{"compound": "La2AuZnSi2", "space_group": "P-6m2", "system": "neutral missing La atom (V_La), 24-atom supercell, elemental reference states", "method": "HSE06", "remark": "doubtful: it includes the strain energy of another functional's geometry", "defect formation enthalpy ΔH_f [eV]": 3.94}